Within r2SCAN, Rb2Pt(CN)4 (Imma) is found to have a single-axis rms displacement u_rms (Rb, 298 K) of 0.181 Å, a single-axis rms displacement u_rms (Pt, 298 K) of 0.155 Å, a single-axis rms displacement u_rms (C, 298 K) of 0.168 Å and a single-axis rms displacement u_rms (N, 298 K) of 0.202 Å.